Simulation summary

r2SCAN+rVV10 gives the (100) Cd5S2Se3 surface [#5] (4.7 Å film) a surface energy per unit area of 0.7 J/m².